## wurtzite germanium carbide
r2SCAN results
formation energy from the elements: 0.32 eV/atom